DFT results

With LAK ΔSCF on r2SCAN geometries, we obtain for a Ga atom (neighbours O at 1.80, 1.83, 1.86 and 1.87 Å; nearest metal Zn at 2.92 Å; 2.41 Å from the defect) at interstitial H (charge +1; as a hydroxyl; nearest metals Ga at 2.4 Å, In at 2.7 Å, Ga at 2.8 Å, Zn at 2.9 Å and Ga at 2.9 Å) in amorphous InGaZnO<sub>4</sub> with a low mass density of 5.53 g cm⁻³ (remark: not checked against measurements; a learned potential made the glass; without the cell's charged background, about 0.2 eV higher per unit of positive charge) a core-level Ga 2p binding-energy shift (relative to its element's mean in the defect-free film) of 0.33 eV. With r2SCAN molecular dynamics, we obtain for the recoil ejection of SiCl3 from the surface of H-terminated Si(100)-(2×1) (one H per dimer atom) after addition of 3.4 HCl per nm² (kick along the outward normal to the group SiCl3 as a whole, which has 1 Si-Si bond to the surface and whose Si lies 1.19 Å below the highest atom, 1.18 nm² cell at 0 K, one trajectory after a recoil of 4.373 eV) a rise of the SiCl3 (at 20.59 fs) of 0.5 Å, a rise of the SiCl3 (at 44.79 fs) of 1.02 Å, a rise of the SiCl3 (at 73.39 fs) of 1.52 Å, a rise of the SiCl3 (at 112.99 fs) of 2.00 Å and a rise of the SiCl3 (at 189.99 fs) of 2.50 Å. Calculations on the aqueous cleavage of the Si-Si bond of Si(OH)3-SiH3 (a cluster model of silicon) by F⁻ (3 further explicit waters, etchant at 1 mol/L, associative path) with ωB97M-V/C-PCM//B3LYP-D4 (remark: this method missed its lab check) yield a Gibbs energy barrier at 25 °C (largest rise from the reactants or any minimum reached first) of 39.3 kJ/mol and a log10 of the Eyring rate per bond in s⁻¹ (25 °C, 1 mol/L of etchant) of 5.9. With r2SCAN, we obtain for inverse perovskite Ca3TlN (DFT-r2SCAN optimised crystal structure) a product ρλ of resistivity and mean free path (constant mean free path) of 17.2 ×10⁻¹⁶ Ω m². With ωB97M-V//ωB97X-D3(BJ), we obtain for the gas-phase ion-pair formation e⁻ + Ir(C5Me5)(CO)2 → Ir(C5Me5)(CO)⁻ + CO⁺ + e⁻ (remark: not checked against measurements) a thermochemical threshold energy at 0 K of 15.69 eV. With ωB97M-V//ωB97X-D3(BJ), we obtain for the gas-phase addition reaction of RuOF<sub>4</sub> with HCl giving Ru(OH)ClF<sub>4</sub> (remark: spin-contaminated) a Eckart tunneling factor at the highest transition state (100 °C, triplet path) of 1.9, a Eckart tunneling factor at the highest transition state (200 °C, triplet path) of 1.5, a Eckart tunneling factor at the highest transition state (300 °C, triplet path) of 1.3 and a Eckart tunneling factor at the highest transition state (400 °C, triplet path) of 1.2. With BEEF-vdW on rescaled rev-vdW-DF2 geometries, we obtain for Br in place of one Al atom 2.7 Å below the Al-terminated γ-TiAl(110) surface (indices of the four-atom cell) (remark: the same calculation in rev-vdW-DF2 missed its lab check on pure metals) a substitution energy (Br taken from gaseous HBr minus ½ H2, Al returned to solid Al) of 2.79 eV and a segregation energy (from the like site 5.5 Å deep, negative if this site is favored) of -0.03 eV. Calculations on a C atom (in C5H16NSi, which has no bond to the surface; bonded to 3 H and Si; C-Si 1.86 Å) of reacted SiMe3(NMe2) (turned into C5H16NSi (with H from the slab, with no bond to the surface)) on (001)-oriented anatase TiO<sub>2</sub> after surface hydroxylation (4.7 × 10¹⁴ terminal OH groups/cm²) (coverage 0.78 per nm²) with HSE06 ΔSCF on r2SCAN+rVV10 geometries (remark: not checked against measurements; the real surface's full reconstruction is left out; other products may be lower) yield a core-level C 1s binding-energy shift (relative to C bonded to 3 H and Si in gaseous SiMe3(NMe2)) of 1.46 eV.